When LaOH in R-3m is calculated with GAM, the shear modulus (Hill average) is 41.48 GPa, the Young's modulus (Hill average) is 106.0 GPa, the elastic constant C11 is 149.5 GPa, the elastic constant C12 is 59.37 GPa and the elastic constant C13 is 45.52 GPa.
We ran MACE-MPA-0 (machine-learned potential) on Rh$_{4}$CoNiAl$_{6}$ in C2/m, no. 12 and found that its shear modulus (Hill average) is 95.00 GPa, its Young's modulus (Hill average) is 244.8 GPa, its Poisson's ratio (Hill average) is 0.288, its longitudinal speed of sound in a polycrystal is 6.601 km/s, its transverse speed of sound in a polycrystal is 3.599 km/s and its elastic Debye temperature is 507.7 K.
We ran MACE-MPA-0 (machine-learned potential) on TaNbCo$_{3}$Al$_{3}$ in P4mm, no. 99 and found that its shear modulus (Hill average) is 69.71 GPa, its Young's modulus (Hill average) is 183.8 GPa, its elastic constant C11 is 242.1 GPa, its elastic constant C12 is 131.5 GPa, its elastic constant C13 is 144.4 GPa and its elastic constant C33 is 198.9 GPa.
We ran PET-OMat-S (machine-learned potential) on Na$_{2}$CdSnCl$_{6}$ in R3, no. 146 and found that its shear modulus (Hill average) is 9.06 GPa, its Young's modulus (Hill average) is 24.38 GPa, its elastic constant C11 is 37.81 GPa, its elastic constant C12 is 20.72 GPa, its elastic constant C13 is 20.61 GPa and its elastic constant C33 is 36.03 GPa.
When NiTaMo$_{4}$ in Cmmm, no. 65 is calculated with EAM (force field), the shear modulus (Hill average) is 97.13 GPa, the Young's modulus (Hill average) is 252.8 GPa, the Poisson's ratio (Hill average) is 0.301, the longitudinal speed of sound in a polycrystal is 5.522 km/s, the transverse speed of sound in a polycrystal is 2.945 km/s and the elastic Debye temperature is 393.6 K.
We ran PET-MAD-S 1.6 (machine-learned potential) on Cd2ZnSb2 in P3m1 and found that its shear modulus (Hill average) is 13.47 GPa, its Young's modulus (Hill average) is 36.82 GPa, its elastic constant C11 is 72.42 GPa, its elastic constant C12 is 39.67 GPa, its elastic constant C13 is 29.65 GPa and its elastic constant C33 is 71.64 GPa.
We ran SevenNet-0 (machine-learned potential) on In$_{3}$Al$_{4}$As$_{4}$Bi$_{3}$ in R3m, no. 160 and found that its shear modulus (Hill average) is 13.79 GPa, its Young's modulus (Hill average) is 37.31 GPa, its elastic constant C11 is 59.34 GPa, its elastic constant C12 is 29.86 GPa, its elastic constant C13 is 33.11 GPa and its elastic constant C33 is 70.19 GPa.
We ran PBEsol+D3(BJ) on indium oxide bromide in Pmmn, no. 59 (at the lattice parameters of TlOBr) and found that its shear modulus (Hill average) is 20.42 GPa, its Young's modulus (Hill average) is 49.40 GPa and its Poisson's ratio (Hill average) is 0.209.